DFT results

Q: What does PBEsol give for cubic Mo3Co (space group Pm-3n)?
A: The elastic Debye temperature is 471.4 K.

Q: What does PBEsol give for TlSbTeO6 (space group P312)?
A: The elastic Debye temperature is 264.7 K.

Q: What does PBEsol give for orthorhombic SrAg2In5 (space group Immm)?
A: The elastic Debye temperature is 194.3 K.

Task: estimate the LDA result for cubic ordered Sc0.25Al0.75N (space group P-43m).
Answer: elastic Debye temperature 739.4 K

Q: What does vdW-DF2 give for rhombohedral La3Au3As2PH3 (space group R3)?
A: The elastic Debye temperature is 232.6 K.

Task: estimate the PET-OMat-S (machine-learned potential) result for Ag4Au2Cu (space group Immm).
Answer: elastic Debye temperature 166.4 K

Task: estimate the PBEsol result for rhombohedral Ca3SiN3 (space group R-3).
Answer: elastic Debye temperature 595.2 K

Task: estimate the PBEsol result for tetragonal Sr4PbSe5 (space group I4/m).
Answer: elastic Debye temperature 244.5 K

Q: What does rev-vdW-DF2 give for rhombohedral HgSnBi2 (space group R-3m)?
A: The elastic Debye temperature is 124.1 K.

Task: estimate the PET-OMat-S (machine-learned potential) result for In3FeIr4O14 (space group R-3m).
Answer: elastic Debye temperature 445.0 K

Task: estimate the r2SCAN result for orthorhombic Cs2AuAs (space group Cmcm).
Answer: elastic Debye temperature 98.63 K

Task: estimate the MACE-MPA-0 (machine-learned potential) result for In2Ga2PSb3 (space group Amm2).
Answer: elastic Debye temperature 217.8 K

Q: What does PBEsol give for rhombohedral Na3LaCl6 (space group R-3)?
A: The elastic Debye temperature is 200.6 K.

Q: What does r2SCAN give for monoclinic CuAlSeTe (space group Cc)?
A: The elastic Debye temperature is 275.6 K.

Task: estimate the r2SCAN result for trigonal BaSrNiF6 (space group P3m1).
Answer: elastic Debye temperature 360.9 K

Q: What does PBEsol give for Ga5AlN3As3 (space group P31m)?
A: The elastic Debye temperature is 365.2 K.

Q: What does PET-OMAD-S+D3(BJ) (machine-learned potential) give for BaSr2V2O8 (space group R3m)?
A: The elastic Debye temperature is 346.0 K.

Q: What does r2SCAN give for orthorhombic RhPt3 (space group Fmmm)?
A: The elastic Debye temperature is 282.6 K.

Q: What does PBEsol give for Ti3B3N (space group Cmcm)?
A: The elastic Debye temperature is 981.7 K.

Task: estimate the vdW-DF2 result for triclinic Ag3Br2Cl2 (space group P-1).
Answer: elastic Debye temperature 120.2 K

Task: estimate the MACE-MPA-0 (machine-learned potential) result for tetragonal PbCd2HgSe4 (space group I-42m).
Answer: elastic Debye temperature 103.9 K

Q: What does HSE12s give for Zr6RuSe2 (space group P-62m)?
A: The elastic Debye temperature is 367.0 K.

Task: estimate the r2SCAN result for monoclinic ordered ZnGeP1.5Sb0.5 (space group C2).
Answer: elastic Debye temperature 376.6 K

Q: What does HSEsol give for trigonal TaSiGe (space group P3112)?
A: The elastic Debye temperature is 499.3 K.

Q: What does PBEsol give for monoclinic La4GaSb (space group C2/c)?
A: The elastic Debye temperature is 188.8 K.

Task: estimate the HSE06 result for triclinic Ca3Bi3As2PSe2S (space group P1).
Answer: elastic Debye temperature 265.7 K

Q: What does PBEsol give for ZrTiGe2O8 (space group I-4)?
A: The elastic Debye temperature is 563.7 K.

Task: estimate the MACE-MPA-0+D3(BJ) (machine-learned potential) result for monoclinic ordered In0.6Al0.4P (space group C2).
Answer: elastic Debye temperature 358.6 K

Q: What does SevenNet-l3i5 (machine-learned potential) give for monoclinic AcLaTl2Te4 (space group P2/m)?
A: The elastic Debye temperature is 120.1 K.

Q: What does PET-OMat-S (machine-learned potential) give for orthorhombic TiWCo6Al4 (space group Pmmm)?
A: The elastic Debye temperature is 451.3 K.

Task: estimate the PBEsol result for rhombohedral Y5Sc3As7P (space group R3m).
Answer: elastic Debye temperature 375.7 K

Task: estimate the SevenNet-0 (machine-learned potential) result for rhombohedral Au4In3SbO8 (space group R-3m).
Answer: elastic Debye temperature 206.9 K